DFT results

crystal & symmetry & system & method & remark & density of states within about 0.4 eV of the Fermi level [states/eV per atom] \\
\hline
Nb$_{3}$AsP$_{2}$ & Imm2, #44 & Pb$_\text{As}$ defect (site 2 of 2), 16.7% Pb & DFT-PBEsol & - & 0.310 \\
WGe & P2$_{1}$3, #198 & P$_\text{Ge}$ defect, 25% P & revTPSS & - & 0.581 \\
LiB$_{3}$C$_{3}$ & Amm2, #38 & - & DFT-PBEsol & - & 0.334 \\
Na$_{2}$Li$_{4}$InSb & R$\bar{3}$m, #166 & neutral Sb$_\text{Li}$ defect (next to 3 In, 6 Li, 4 Na and 1 Sb), 32-atom cell & AM05 & - & 0.252 \\
Hf$_{8}$Al$_{3}$Ge & P422, #89 & Zn$_\text{Al}$ defect (site 2 of 3), 1 in 6 & revPBE & - & 0.869 \\
TaP & P$\bar{6}$m2, #187 & Te$_\text{P}$ defect, under -1.2% of biaxial strain in the (0001) plane, 25% Te & PW91 & - & 0.338 \\
ZrNbO$_{4}$ & P$\bar{4}$m2, #115 & In$_\text{Zr}$ defect, 1 in 4 & DFT-PBEsol & doubtful & 0.415 \\
MgCuO2 & I41/amd & neutral Mg vacancy, 32-atom cell & DFT-PBE & - & 0.428 \\
Hf4C3N & Pm-3m & neutral N-on-C antisite, 32-atom cell & DFT-r2SCAN & - & 0.171 \\
TaNbW$_{2}$S$_{8}$ & - & neutral Ta$_\text{W}$ defect in a sheet, 36-atom cell & DFT-r2SCAN & - & 0.392 \\
Hf$_{4}$TaS$_{6}$Te$_{4}$ & P$\bar{3}$m1, #164 & - & r2SCAN+D3(BJ) & - & 0.302 \\
Ge$_{2}$Si$_{2}$C & R3m, #160 & Ga$_\text{Si}$ defect (site 1 of 4), 8.33% Ga & GFN1-xTB (tight binding) & - & 0.228 \\
TiTaSi$_{4}$ & C2/m, #12 & - & DFT-PBEsol & - & 0.418 \\
MgAg$_{2}$ & Fd$\bar{3}$m, #227 & - & LDA (VWN) & - & 0.393 \\
TaMoSe$_{4}$ & P$\bar{6}$m2, #187 & As$_\text{Se}$ defect (next to 3 Mo), 1 in 16 & DFT-r2SCAN & - & 0.436 \\
ThCr2Si2-type KNi$_{2}$Se$_{2}$ & I4/mmm, #139 & neutral V$_\text{K}$ defect, 25-atom cell & SCAN & - & 1.095 \\
Pd6GeSi2 & P31m & neutral Si vacancy, 27-atom cell & DFT-r2SCAN & - & 0.327 \\
Ta3AlC2 & P63/mmc & W substituting for Ta (6-fold site), 16.7% W & DFT-PBE & - & 0.320 \\
La$_{2}$FeCoSi$_{2}$ & P$\bar{4}$m2, #115 & - & DFT-PBEsol & doubtful: the average over energy may be far from the value at the Fermi level itself, and can even change the other way & 0.628 \\
ScTaB4 & Pmmm & - & PW91 & - & 0.114 \\
SrPb$_{3}$ & Pm$\bar{3}$m, #221 & - & WC & - & 0.432 \\
TaS$_{2}$ & - & freestanding sheet & rev-vdW-DF2 & - & 0.461 \\
ZrTa$_{5}$C$_{6}$ & P$\bar{3}$m1, #164 & - & DFT-r2SCAN & - & 0.282 \\
PtPd$_{3}$Ni$_{2}$Si$_{3}$ & Amm2, #38 & neutral V$_\text{Ni}$ defect, 36-atom cell & DFT-r2SCAN & - & 0.233 \\